Computed values

At the rev-vdW-DF2 level, the band of the O-H stretch of weakly hydrogen-bonded OH bonded to Si (the higher in wavenumber of 2 such; 2 modes per cell) at the reacting site before the step O-H* + Ru(EtCp)(dmpd) → O-Ru(EtCp)* + Hdmpd (dmpd = 2,4-dimethylpentadienyl) on (101)-oriented alpha-cristobalite SiO2 with 4.9 Q3 Si-OH surface sites per nm² (A_cell = 1.6 nm²) shows a mean length of the stretching bonds of 0.976 Å.